First-principles data

Q: What does GGA-PBEsol give for a neutral tellurium vacancy (V_Te) (site 1 of 2) in Cd₃Mg₃S₄Te₂ (Pm) (48-site supercell, all Δμ = 0 relative to the elemental phases)?
A: The formation energy E_f is 1.96 eV.

Q: What does GGA-PBEsol give for a neutral Zn vacancy in FeZn2Al6 (P-62m) (27-atom cell)?
A: The electronic density of states near the Fermi level (within about 0.4 eV) is 0.501 states/eV per atom.

Q: What does r2SCAN+rVV10 give for a neutral Hf-on-Ni antisite in Hf4NiSi (P4/mcc) (24-atom cell, from the pure elements) (remark: doubtful: it includes the strain energy of another functional's geometry)?
A: The formation energy E_f is 2.29 eV.

Q: What does r2SCAN meta-GGA give for a neutral Ge-on-Si antisite (site 3 of 7) in Sn4Ge5Si7 (Cm) (32-atom cell)?
A: The electronic density of states near the Fermi level (within about 0.4 eV) is 0.052 states/eV per atom.